When Mg on Hf's site next to interstitial H in HfZrO4 in Pc (polar orthorhombic phase, Hf and Zr in alternate (001) planes, charge 0, spin 1/2, about C1 symmetry, nucleus: Zr with 7 O at 2.02 to 2.28 Å, 2.27 Å from the atom with the most spin) is calculated with HSE06 hybrid DFT (remark: this charge is never the stable one; the isotropic part lacks core polarization), the anisotropic component (A∥ − A_iso)/2 of the ⁹¹Zr hyperfine tensor is 0.24 MHz.